DFT results

KLiH2Te2 [Pm, no. 6]
functional: GGA-PBE
hole mass (harmonic mean over directions): 0.804 m_e

Cd<sub>2</sub>ZnCl<sub>6</sub> [P-3m1, no. 164], +4.5% strain along [11-20], no Poisson relaxation
functional: PBE+D3(BJ)
remark: doubtful
hole mass (harmonic mean over directions): 1.570 m_e

zinc selenide (ZnSe) [R3m, no. 160], +0.5% biaxial strain parallel to (0001)
functional: GGA-PBEsol
hole mass (harmonic mean over directions): 0.230 m_e
energy relative to the unstrained cell: 0.362 meV/atom
mean in-plane stress, positive in tension: 0.648 GPa
experimental value: unstrained ZnSe (zincblende, F-43m): hole mass = 0.6 m_e (300 K)

Sr<sub>2</sub>HfTiO<sub>6</sub> [P4/mmm, no. 123], under an applied pressure of 20 GPa
functional: GGA-PBE
remark: doubtful
hole mass (harmonic mean over directions): 1.193 m_e

W<sub>2</sub>SeTe<sub>3</sub> [P-6m2, no. 187], ordering with P3m1 symmetry, 15% of pairs unlike
functional: PBE+D3(BJ)
hole mass (harmonic mean over directions): 0.560 m_e
energy relative to the P3m1 order with 20% unlike pairs: 1.639 meV/atom
shear modulus (Hill average): 43.08 GPa
Young's modulus (Hill average): 101.0 GPa
highest zone-centre vibration of the computed cell: 287.1 cm⁻¹
Poisson's ratio (Hill average): 0.173

SiO2 [P6222]
functional: GGA-PBE
remark: doubtful
hole mass (harmonic mean over directions): 3.038 m_e

KSbS<sub>2</sub> [C2/c, no. 15], sheared by +2.25% between the [001] and [010] axes
functional: BLYP
hole mass (harmonic mean over directions): 0.966 m_e

InB<sub>5</sub>N<sub>6</sub> [Cm, no. 8]
functional: rev-vdW-DF2
remark: doubtful
hole mass (harmonic mean over directions): 1.056 m_e

Cu<sub>4</sub>In<sub>3</sub>AlO<sub>8</sub> [P2/m, no. 10]
functional: DFT-LDA
remark: doubtful
hole mass (harmonic mean over directions): 1.453 m_e

La3YO6 [R-3], -3% biaxial strain in the (0001) plane, other dimensions held
functional: DFT-LDA
remark: doubtful
hole mass (harmonic mean over directions): 2.450 m_e

cadmium fluoride (CdF<sub>2</sub>), 2D form, +3.2% uniaxial strain along the shortest lattice vector, other dimensions fixed
functional: RPBE
remark: doubtful
hole mass (harmonic mean over directions): 4.059 m_e

CdZn<sub>5</sub>O<sub>6</sub> [Pmm2, no. 25], +0.8% biaxial strain parallel to (001)
functional: GGA-PBEsol
hole mass (harmonic mean over directions): 0.270 m_e